PBEsol predicts that La4GeSbTe2 [P2/m] has a cell volume per atom of 32 Å³ per atom.
r²SCAN gives the La-Pr-Pd-Cu compound LaPr₃PdCu₃ [Pmm2, #25] a cell volume per atom of 25 Å³ per atom.
r²SCAN+rVV10 predicts that InAsSe [Pnma, #62] has a cell volume per atom of 27 Å³ per atom.
r²SCAN gives hafnium nickel antimonide (Hf₃Ni₃Sb₄) [I-43d, #220] a cell volume per atom of 18 Å³ per atom.